First-principles data

We ran r2SCAN+U on Tl2Cd3PuF12 in R-3m, #166 and found that its calculated minimum direct band gap is 2.19 eV and its calculated band gap including spin-orbit coupling is 2.27 eV. We ran HSE06 on Rb2CrSnBr6 in I4/mmm, #139 and found that its calculated minimum direct band gap is 0.77 eV.